1. ScMgTe2 (space group P-3m1, #164): DFT-r2SCAN magnetic moment per atom 0.0 μB per atom
2. Pt2TlS3 (space group P-3m1, #164): DFT-HSE06 magnetic moment per atom 0.0 μB per atom
3. YCa2S3 (space group C2/m, #12): DFT-r2SCAN magnetic moment per atom 0.0 μB per atom
4. Al3ZnLiAs4 (space group P63mc, #186): HSE06+D3 magnetic moment per atom 0.0 μB per atom
5. pyrochlore lutetium pyrogermanate (space group Fd-3m, #227): DFT-r2SCAN magnetic moment per atom 0.0 μB per atom
6. Sn2Cd2AuK3 (space group C2/m, #12): r2SCAN+rVV10 magnetic moment per atom 0.0 μB per atom
7. Sn4IrV (space group I4/mcm, #140): DFT-PBEsol magnetic moment per atom 0.5 μB per atom
8. Cu3NaO2 (space group Ibam, #72): DFT-r2SCAN magnetic moment per atom 0.0 μB per atom